| Crystal | Symmetry | Case | Method | Theoretical bandgap of the PV cell absorber [eV] |
|---|---|---|---|---|
| SnPbCa2Te4 | No. 166 | light: sun, lifetime: 1, gap: HSE06, bands: semilocal | HSE06, with r²SCAN's spin-orbit correction | 1.11 |
| TiCu4S4 | No. 121 | - | HSE06, without spin-orbit coupling | 2.40 |
| sulvanite copper niobium sulfide | No. 215 | - | HSE06, with r²SCAN's spin-orbit correction | 2.57 |
| AsS5Br | No. 1 | - | HSE06, with r²SCAN's spin-orbit correction | 2.88 |
| ordered AuI1.5Cl0.5 | No. 2 | - | HSE06, with r²SCAN's spin-orbit correction | 0.75 |